First-principles data

Compound & Space group & Case & Theory & Remark & Result \\
\hline
low quartz (silica) & - & Al$_{\mathrm{Si}}$-H$_{\mathrm{i}}$ associate, spin state with total moment 0 μB for defect charge 0 and 1 μB for defect charge -1 & HSE06 & one charge is never the lowest (negative U); one vibration describes it poorly; from an extrapolated curve; such barriers missed their lab check, and real ones can be far lower & classical capture barrier from the configuration-coordinate curves (electron capture at charge 0) 1.01 eV; Marcus capture barrier (electron capture at charge 0) 0.87 eV \\
IrO$_2$ (iridium oxide) & P4$_2$/mnm, No. 136 & interstitial S (S$_{\mathrm{i}}$) diffusion, S replacing O at rest, the O atom expelled, slowest in-plane direction of (001) & r2SCAN + harmonic transition-state theory & not checked against measurements; most of the impurity would be trapped at vacancies, so a measured diffusivity would be lower & log10 of the diffusivity in m²/s (100 °C) -35.8; log10 of the diffusivity in m²/s (400 °C) -22.4; log10 of the diffusivity in m²/s (800 °C) -16.2; activation energy of diffusion (Arrhenius slope at 400 °C) 2.22 eV; log10 of the diffusion prefactor D0 in m²/s (400 °C) -5.8 \\
self-trapped holes (a peroxide at charge +2) in amorphous InGaZnO4 (cooled at 3 K/ps) & - & on atoms within a few Å of an O site at the top of the valence band, originally bonded to Ga at 1.86 Å, Zn at 2.01 Å, Ga at 2.08 Å, Zn at 2.16 Å & DD-PBE0 & a learned potential made the glass; not checked against measurements, and a related check on crystals missed; one site in one model & transition level below conduction band (+2/0) 1.95 eV; transition level above valence band (+2/0) 1.56 eV \\
reaction Ru(cymene)(chd)* + O* → Ru(chd)* + cyclo[C(CH(CH3)2)CH(O)CHC(CH3)CHCH]* on Ru(0001) precovered with 5.0 O per nm² & - & 1.59 nm² cell, chd: 1,3-cyclohexadiene, cymene: p-cymene & optB88-vdW//rev-vdW-DF2 & the same calculation in rev-vdW-DF2 missed its lab check on clean surfaces' barriers; only an estimate, as no saddle converged & activation barrier from the separately adsorbed reactants 1.79 eV \\
formation of CCCC* and H* from adsorbed CHCCC on (010)-oriented ScSi with Sc/Si surface termination (Miller indices for c < a < b) & - & - & harmonic transition-state theory on optB88-vdW//rev-vdW-DF2 & the same calculation in rev-vdW-DF2 missed its lab check on barriers & log10 of the forward rate constant in s⁻¹ (200 °C) 0.7; log10 of the forward rate constant in s⁻¹ (300 °C) 2.9; log10 of the forward rate constant in s⁻¹ (400 °C) 4.4; log10 of the backward rate constant in s⁻¹ (300 °C, per site at unit coverages) 1.7 \\
3C-SiC & F-43m & Ag on Si's site, 3C polytype, charge +1, spin 1, about C3v symmetry, nucleus: C with 3 Si at 1.85 to 1.88 Å and 1 Ag at 2.13 Å, with the most spin, mean of 3 alike & HSE06 & - & isotropic ¹³C hyperfine coupling a 20.0 MHz; axial ¹³C hyperfine coupling b (A∥ = a + 2b) 19.0 MHz; net spin on the atom (in its Voronoi cell) 0.417 electrons; net s spin on the atom (in its PAW sphere) 0.013 electrons; net p spin on the atom (in its PAW sphere) 0.225 electrons \\
amorphous In-Ga-Zn-O (In:Ga:Zn = 4:1:1) & - & metal with a share of the trapped electrons at an O vacancy (charge 0) & r2SCAN & such values missed their lab check, which had only other elements; a learned potential made the glass; some sites may ionize in a larger cell; some sites aren't minima in HSE06; some sites include a lasting rearrangement of the glass & size of the quadrupole coupling C_Q of ¹¹⁵In (mean over 36 sites where that is In) 237 MHz; size of the quadrupole coupling C_Q of ¹¹⁵In (lowest of 36 sites where that is In) 82 MHz; size of the quadrupole coupling C_Q of ¹¹⁵In (highest of 36 sites where that is In) 451 MHz; scatter (1σ) of the size of the quadrupole coupling C_Q of ¹¹⁵In (over 36 sites where that is In) 82 MHz; size of the quadrupole coupling C_Q of ¹¹⁵In (mean over the 5 sites where it's bonded to 3 O) 317 MHz; size of the quadrupole coupling C_Q of ¹¹⁵In (mean over the 24 sites where it's bonded to 4 O) 236 MHz \\
reaction Al(CH$_3$)$_3$* → Al(CH$_3$)$_2$* + CH$_3$* on Al/Sc-terminated Al$_3$Sc(111) precovered with 4.3 N(CH$_3$)$_2$ per nm² & - & lateral cell area: 1.16 nm² & optB88-vdW//rev-vdW-DF2 & this method puts whole depositions too far uphill; the surface itself rearranges & reaction energy (each species adsorbed separately) -0.02 eV \\
clean (110) face of AlSb & - & neutral Si atom on Al's site, lateral cell area of 1.61 nm² & r2SCAN+rVV10 & - & Bader charge of the Si atom (in the top atomic layer) 0.08 e; Bader charge of the Si atom (in the second atomic layer) 0.19 e; Bader charge of the Si atom (in the third atomic layer) 0.19 e; Bader charge of the Si atom (in the fourth atomic layer) 0.20 e; Bader charge of the Si atom (in the sixth atomic layer) 0.18 e \\
interstitial H near the interface of amorphous Y2O3 on amorphous SiO2 & - & 3.7 Å into the amorphous Y2O3 from interface 1, bonded to 1 O at charge +1, bonded to 3 Y at charge -1, Fermi level at the VBM of amorphous Y2O3, against H2 molecules & HISS & one site in one model; includes a wider rearrangement of the stack; its depth differs with its charge; not checked against measurements & formation energy (charge -1) 3.79 eV \\
hydroxyl-terminated monoclinic HfO$_2$($\bar{1}$11) with 2.3 terminal and 2.3 bridged OH per nm² & - & band of the bend of OH bonded to two Hf (the higher in wavenumber of 2 such; one mode per cell) at the reacting site before the step O-MoF5* + H2O → O-MoF4(OH)* + HF (earlier: MoF6 binds at O-H and loses F as HF), A$_{cell}$ = 1.3 nm² & PBEsol & not checked against measurements; other bonds also changed, which the equation doesn't show & infrared intensity (per cell, field normal to the surface) 12 km/mol \\
interstitial Zn in amorphous W$_{36}$Si$_{14}$N$_{50}$ & - & largest-void insertion with ionic relaxation, mean of the per-site values & PBEsol on r2SCAN geometries & not checked against measurements; a learned potential made the glass & solution energy (against bulk Zn) 0.22 eV \\
a-InZnO (In:Zn = 2:1) & - & In atom (bonded to 4 O at 2.03 to 2.15 Å), quenched, defect-free, sample ID 8 & LAK on r2SCAN geometries & such values missed their lab check, which had only other elements; a learned potential made the glass & quadrupole coupling C_Q of ¹¹⁵In -325 MHz \\
RhSi (rhodium silicide) & P2$_1$3, No. 198 & B20 structure, relaxed tension in the [110] direction & r2SCAN & - & transverse strain (along [001], at 11.1% tensile strain) -3.5 %; transverse strain (along [001], at 11.5% tensile strain) -3.9 %; transverse strain (along [001], at 12.5% tensile strain) -3.9 %; transverse strain (along [001], at 12.8% tensile strain) -3.8 %; transverse strain (along [001], at 13.1% tensile strain) -3.8 %; transverse strain (along [001], at 13.8% tensile strain) -3.7 % \\
SiO$_2$/Si$_{0.75}$Ge$_{0.25}$(001) interface with the Si$_{0.75}$Ge$_{0.25}$ strained to Si & - & Si dangling bond (backed by two Si and one Ge, a model of the Pb1 centre) near the interface, 1.0 Å into the Si0.75Ge0.25 from interface 1, total charge 0, reaction: Si• + NH3 → Si-NH2 + H & HISS + transition-state theory with a kT/h prefactor & one path at one site in one model; the bonds that change differ from those named; the released atom ends up bonded, not free; not checked against measurements & log10 of the zero-point-corrected forward rate per second (at 125 °C) -8.5; log10 of the zero-point-corrected forward rate per second (at 400 °C) 0.5 \\
zinc-blende GaP & F-43m & Pt on Ga's site, charge -2, spin 1/2, about Cs symmetry, nucleus: Pt with 4 P at 2.32 to 2.33 Å, part of the defect and with the most spin & HSE06 & - & net spin on the atom (in its Voronoi cell) 0.417 electrons; net s spin on the atom (in its PAW sphere) 0.002 electrons; net p spin on the atom (in its PAW sphere) 0.017 electrons; net d spin on the atom (in its PAW sphere) 0.286 electrons \\